Simulation summary

Formula; Case; Theory; Cr 4s character of the added electron's orbital in the geometry-optimised anion [%]; Cr 3d character of the added electron's orbital in the geometry-optimised anion [%]; rms radius of the added electron's orbital at the anion equilibrium geometry [Å]
gaseous CrF2; name: chromium difluoride; ωB97M-V//ωB97X-D3(BJ); 59; 40; 1.8